DFT results

DD-RSH-CAM, as a correction to r2SCAN predicts that the (01-12) surface of CaSn(BO3)2 (R-3) (remark: about 0.9 eV less on a face of like energy) has an electron affinity χ calculated with DD-RSH-CAM of 2.28 eV and an ionisation energy of the most stable surface (DD-RSH-CAM) of 10.31 eV.
r²SCAN predicts that the (112) surface of CuAu-ordered GaAlAs2 (P-4m2) has a VBM depth below vacuum of 5.40 eV.